DFT results

reaction AlH3(N(CH3)3)* → AlH3* + N(CH3)3* on Al-terminated θ-CuAl2(001) precovered with 1.1 dmap per nm², 1.83 nm² cell, dmap: 1-dimethylamino-2-propoxide; RPBE//rev-vdW-DF2 (remark: the surface itself rearranges; no saddle was found on the path; the clean surface's cell may differ in width); shift in the gas-referenced energy maximum of the proposed path relative to the clean surface 0.13 eV
the reaction H2* → 2 H* on Ir(111) precovered with 6.8 I per nm², 1.03 nm² cell; RPBE//rev-vdW-DF2 (remark: getting through the layer probably has a higher barrier; no saddle was found on the path; the clean surface's value is doubtful; it binds differently on the clean surface); shift in the gas-referenced energy maximum of the proposed path relative to the clean surface 0.29 eV